Computed values

[PBEsol] Cu2FeSiS4 (space group No. 121) (remark: not the ground state): shear modulus (VRH average) = 33.02 GPa, E_VRH = 88.59 GPa, single-crystal elastic constant C11 = 118.8 GPa, single-crystal elastic constant C12 = 85.78 GPa, single-crystal elastic constant C13 = 76.60 GPa, single-crystal elastic constant C33 = 122.3 GPa
[PET-OMat-S (machine-learned potential)] Zn2Pd3PtSi4 (space group No. 5): shear modulus (VRH average) = 43.55 GPa, E_VRH = 116.7 GPa, highest Γ-point phonon frequency of the simulation cell = 399.7 cm^-1, energy relative to the composition-weighted average of ZnPt2Si2 and ZnPd2Si2 in their C2/m forms = -5.083 meV/atom, Poisson's ratio (Hill) = 0.340, isotropic aggregate V_P = 4.836 km/s
[LDA] InGaAl2P2Sb2 (space group No. 6): shear modulus (VRH average) = 35.00 GPa, E_VRH = 89.21 GPa, highest Γ-point phonon frequency of the simulation cell = 438.5 cm^-1, energy relative to the composition-weighted average of GaAlPSb and InAlPSb in their Pmc21 forms = 9.900 meV/atom, Poisson's ratio (Hill) = 0.275, Vickers hardness predicted by an empirical model = 5.285 GPa
[PET-OMat-S (machine-learned potential)] Nb2PtPd (space group No. 139): shear modulus (VRH average) = 99.12 GPa, E_VRH = 255.8 GPa, single-crystal elastic constant C11 = 271.7 GPa, single-crystal elastic constant C12 = 195.0 GPa, single-crystal elastic constant C13 = 133.3 GPa, single-crystal elastic constant C33 = 363.3 GPa
[PET-OMat-S (machine-learned potential)] K2Li2SnSe4 (space group C2/m): shear modulus (VRH average) = 15.43 GPa, E_VRH = 38.74 GPa, Poisson's ratio (Hill) = 0.256, isotropic aggregate V_P = 3.527 km/s, transverse sound velocity v_t of the polycrystalline aggregate = 2.020 km/s, Θ_D (elastic) = 226.4 K
[EAM (force field)] Au3AgCu2 (space group No. 123): shear modulus (VRH average) = 36.36 GPa, E_VRH = 99.85 GPa, single-crystal elastic constant C11 = 201.2 GPa, single-crystal elastic constant C12 = 93.98 GPa, single-crystal elastic constant C13 = 118.6 GPa, single-crystal elastic constant C33 = 135.1 GPa
[r2SCAN] MgTiIrAl (space group No. 216): shear modulus (VRH average) = 80.68 GPa, E_VRH = 207.6 GPa, single-crystal elastic constant C11 = 217.2 GPa, single-crystal elastic constant C12 = 134.2 GPa, single-crystal elastic constant C44 = 125.6 GPa
[PET-OMat-S (machine-learned potential)] Y4As3N (space group No. 221): shear modulus (VRH average) = 55.37 GPa, E_VRH = 134.5 GPa, highest Γ-point phonon frequency of the simulation cell = 229.8 cm^-1, Poisson's ratio (Hill) = 0.214, isotropic aggregate V_P = 5.269 km/s, transverse sound velocity v_t of the polycrystalline aggregate = 3.178 km/s
[PET-MAD-S 1.6+D3(BJ) (machine-learned potential)] MgCu2SnSeTe3 (space group No. 8): shear modulus (VRH average) = 18.29 GPa, E_VRH = 48.97 GPa, Poisson's ratio (Hill) = 0.339, isotropic aggregate V_P = 3.711 km/s, transverse sound velocity v_t of the polycrystalline aggregate = 1.832 km/s, Θ_D (elastic) = 201.9 K
[MACE-MPA-0 (machine-learned potential)] ZrSc3Mo6Cr2 (space group R3m): shear modulus (VRH average) = 59.09 GPa, E_VRH = 156.1 GPa, single-crystal elastic constant C11 = 244.4 GPa, single-crystal elastic constant C12 = 118.0 GPa, single-crystal elastic constant C13 = 92.83 GPa, single-crystal elastic constant C33 = 214.9 GPa
[PET-OMat-S (machine-learned potential)] Co2TiSi2 (space group No. 139): shear modulus (VRH average) = 74.61 GPa, E_VRH = 195.9 GPa, single-crystal elastic constant C11 = 248.8 GPa, single-crystal elastic constant C12 = 135.7 GPa, single-crystal elastic constant C13 = 124.9 GPa, single-crystal elastic constant C33 = 302.0 GPa
[MACE-MPA-0 (machine-learned potential)] CsMg4P3 (space group No. 123): shear modulus (VRH average) = 21.26 GPa, E_VRH = 50.54 GPa, single-crystal elastic constant C11 = 79.40 GPa, single-crystal elastic constant C12 = 14.65 GPa, single-crystal elastic constant C13 = 9.67 GPa, single-crystal elastic constant C33 = 35.47 GPa